DFT results

Within r²SCAN, a Ga atom (bonded to 4 O; 2.57 Å from the defect) at interstitial H (charge -1; as a hydroxyl; nearest metals Ga at 2.6 Å, Zn at 2.6 Å, Zn at 2.7 Å, In at 3.0 Å and Ga at 3.2 Å) in InGaZnO4 (amorphous) (remark: not checked against measurements; a learned potential made the glass; it may ionize in a larger cell; metals trap two of the electrons, and in HSE06 such forms are almost never as stable as charge +1; includes a lasting rearrangement of the glass; without the cell's charged background, about 0.2 eV higher per unit of positive charge; with the core hole its sign may differ) is found to have an initial-state Ga 1s core-level shift (CLS) from the mean Ga binding energy in the defect-free film of -0.10 eV and an initial-state Ga 1s core-level binding energy shift relative to the same atom in the defect-free structure of -0.07 eV. A Ga atom (neighbours O at 1.84, 1.84 and 1.87 Å; H at 1.55 Å; nearest metal Ga at 3.11 Å; 1.55 Å from the defect) at interstitial H (charge -1; as H on metal; nearest metals Ga at 1.5 Å, In at 1.9 Å, In at 3.1 Å, Ga at 3.2 Å and Ga at 3.2 Å) in non-crystalline In-Ga oxide of metal composition In:Ga = 1:1 was studied in r²SCAN (remark: not checked against measurements; a learned potential made the glass; usually not the lowest form at this charge; without the cell's charged background, about 0.2 eV higher per unit of positive charge; with the core hole its sign may differ), where its initial-state Ga 1s core-level shift (CLS) from the mean Ga binding energy in the defect-free film equals -0.05 eV and its initial-state Ga 1s core-level binding energy shift relative to the same atom in the defect-free structure equals -0.45 eV.